{"formula": "cubic ThO2(111)/rhombohedral TlErS2(0001) stack", "xc": "r2SCAN+rVV10", "work of separation [J/m^2]": 0.271, "d_min (film–substrate) [Å]": 3.48, "interfacial dipole [eV]": 0.266}
{"formula": "cubic AlP(110)/tetragonal CuBSe2(101) stack", "xc": "r2SCAN+rVV10", "work of separation [J/m^2]": 1.22, "d_min (film–substrate) [Å]": 2.16, "interfacial dipole [eV]": 0.112}
{"formula": "Cmcm ZrSi2(010) on Pm-3n V3Ge(100)", "xc": "r2SCAN+rVV10", "work of separation [J/m^2]": 4.06, "d_min (film–substrate) [Å]": 2.33, "Φ(ZrSi2) − Φ(V3Ge) [eV]": 0.915}
{"formula": "monoclinic Y2SiO5(11-1)/orthorhombic CdP2(010) stack", "xc": "r2SCAN+rVV10", "work of separation [J/m^2]": 0.798, "d_min (film–substrate) [Å]": 2.10, "interfacial dipole [eV]": -0.467}
{"formula": "cubic Rh(110)/tetragonal FePt(100) stack, lattice match 3", "xc": "r2SCAN+rVV10", "work of separation [J/m^2]": 5.57, "d_min (film–substrate) [Å]": 2.64, "Φ(Rh) − Φ(FePt) [eV]": 0.575}
{"formula": "tetragonal CuAlS2(101)/cubic Si(110) stack", "xc": "r2SCAN+rVV10", "work of separation [J/m^2]": 1.47, "d_min (film–substrate) [Å]": 2.24, "interfacial dipole [eV]": -0.156}
{"formula": "rhombohedral TlErS2(0001)/cubic Ge(100) stack", "xc": "r2SCAN+rVV10", "work of separation [J/m^2]": 0.583, "d_min (film–substrate) [Å]": 2.71, "interfacial dipole [eV]": -0.945}
{"formula": "P41212 TeO2(101) on R-3m SrNiF6(11-20)", "xc": "r2SCAN+rVV10", "work of separation [J/m^2]": 0.329, "d_min (film–substrate) [Å]": 2.39, "interfacial dipole [eV]": -1.12}